Calculated properties

## (101)-oriented α-cristobalite SiO$_2$ with a single-silanol surface concentration of 4.9 × 10¹⁴ cm⁻², Hf atom (in C6H17HfN2O2; bonded to 2 N and 2 O, and to 2 O of the surface) of the adsorbed product of the step O-Hf(NEtMe)3* + H2O2 → O-Hf(NEtMe)2(OOH)* + HNEtMe (earlier: Hf(NEtMe)4 binds at O-H and loses NEtMe as HNEtMe), coverage 0.61 per nm²
PBEsol ΔSCF on r2SCAN+rVV10 geometries results
remark: not checked against measurements; the product may have lower forms; less sure for a transition metal in a compound
Hf 4f7/2 XPS chemical shift vs. Hf bonded to 4 N in TEMAHf vapor: 1.01 eV

## hydroxylated (-111) face of monoclinic-phase HfO$_2$ bearing 2.3 terminal and 2.3 bridging OH groups per square nanometer, Hf atom (in C5H6HfO; bonded to O and 5 C, and to 3 O of the surface) of the adsorbed product of the step (O)2Hf(C5H5)(NMe2)* + H2O → (O)2Hf(C5H5)(OH)* + HNMe2 (earlier: HfCp(NMe2)3 binds at O-H and loses NMe2 as HNMe2, then the grafted group loses NMe2 as HNMe2 to another O-H), coverage 0.76 per nm²
PBEsol ΔSCF on r2SCAN+rVV10 geometries results
remark: not checked against measurements; the product may have lower forms; less sure for a transition metal in a compound
core-level shift (CLS) of Hf 4f7/2 referenced to Hf with 3 N and 5 C bonded neighbors in the isolated HfCp(NMe2)3 molecule: 0.68 eV

## silicon (100) surface in the 2×1 reconstruction with one fluorine atom bonded to each dimer atom, Hf atom (bonded to 4 Cl, and to F of the surface) of intact adsorbed HfCl4, coverage 0.85 per nm²
HSE06 ΔSCF on r2SCAN+rVV10 geometries results
remark: not checked against measurements; at best metastable, as a reacted form is lower; less sure, as electrons probably drifted into a level that the hole pulls down; less sure for a transition metal in a compound
XPS chemical shift of Hf 4f7/2 vs. Hf bonded to 4 Cl in HfCl$_4$(g): -0.89 eV

## non-crystalline Si$_3$N$_4$ functionalized with NH$_2$ at 4.3 groups/nm² and NH at 4.3 groups/nm², Hf atom (bonded to 4 F, and to 2 N of the surface) of intact adsorbed HfF4, coverage 0.86 per nm²
r2SCAN ΔSCF on r2SCAN+rVV10 geometries results
remark: not checked against measurements; one small patch, and a learned potential made the glass; the surface is metastable, as it has a lower form; less sure for a transition metal in a compound
XPS chemical shift of Hf 4f7/2 vs. Hf bonded to 4 F in HfF$_4$(g): -4.00 eV
Hf 4f7/2 binding-energy shift excluding final-state relaxation, relative to Hf coordinated to 4 F in gaseous HfF$_4$: -2.29 eV
screening contribution to the Hf 4f7/2 binding energy shift with respect to Hf bound to 4 F atoms in gaseous HfF$_4$: -1.71 eV

## hydroxylated monoclinic ZrO2(-111), with 4.5 bridging OH per nm², Hf atom (in Cl2HHfO; bonded to O and 2 Cl, and to 3 O of the surface) of the adsorbed product of the step O-HfCl3* + H2O → O-HfCl2(OH)* + HCl (earlier: HfCl4 binds at O-H and loses Cl as HCl), coverage 0.75 per nm²
HSE06 ΔSCF on r2SCAN+rVV10 geometries results
remark: not checked against measurements; the product may have lower forms; less sure for a transition metal in a compound
XPS chemical shift of Hf 4f7/2 vs. Hf bonded to 4 Cl in HfCl$_4$(g): -3.26 eV

## bare TiO$_2$ anatase (101) surface, Hf atom (in Cl2Hf; bonded to 2 Cl, and to 4 O of the surface) of the adsorbed product of the step HfCl3* → HfCl2* + Cl* (earlier: HfCl4 dissociates at its bond to Cl), coverage 0.86 per nm²
PBEsol ΔSCF on r2SCAN+rVV10 geometries results
remark: not checked against measurements; the product may have lower forms; less sure for a transition metal in a compound
XPS chemical shift of Hf 4f7/2 vs. Hf bonded to 4 Cl in HfCl$_4$(g): -2.03 eV

## (OH + H)/Si$_{0.5}$Ge$_{0.5}$(100) (Si–OH and Ge–H on each dimer, alternate sides of the row), Hf atom (in Cl3Hf; bonded to 3 Cl, and to O of the surface) of the adsorbed product of the step O-H* + HfCl4 → O-HfCl3* + HCl, coverage 0.82 per nm²
r2SCAN ΔSCF on r2SCAN+rVV10 geometries results
remark: not checked against measurements; one random arrangement of the alloy; the product may have lower forms; less sure, as electrons probably drifted into a level that the hole pulls down; less sure for a transition metal in a compound
XPS chemical shift of Hf 4f7/2 vs. Hf bonded to 4 Cl in HfCl$_4$(g): -2.36 eV
screening contribution to the Hf 4f7/2 binding energy shift with respect to Hf bound to 4 Cl atoms in gaseous HfCl$_4$: -1.68 eV

## gaseous hafnium tetraiodide (HfI4), Hf atom (bonded to 4 I), isolated molecule
r2SCAN ΔSCF on r2SCAN+rVV10 geometries results
remark: its lab check passed, but lacked some of these elements; less sure for a transition metal in a compound
XPS chemical shift of Hf 4f7/2 vs. Hf bonded to 4 Cl in HfCl$_4$(g): -0.98 eV
Hf 4f7/2 binding-energy shift excluding final-state relaxation, relative to Hf coordinated to 4 Cl in gaseous HfCl$_4$: -0.07 eV
screening contribution to the Hf 4f7/2 binding energy shift with respect to Hf bound to 4 Cl atoms in gaseous HfCl$_4$: -0.91 eV